Compound & Space group & System & Functional & Mean separation of the defect's carbon atom from 3 neighbouring carbon atoms [Å] \\
\hline
4H-SiC & P63mc & C on Si's site next to S on C's site, 4H polytype, charge 0, Cs symmetry & PBEsol at r2SCAN's lattice & 1.591 \\